DFT results

At the RPBE level, P at the hcp Ru (21-31) twin grain boundary (areal solute density 1/0.93 nm⁻²) (remark: the same calculation in r2SCAN missed its lab check) shows a minimum segregation energy over all sites, relative to a substitutional site in bulk Ru (negative if bound) of -1.95 eV.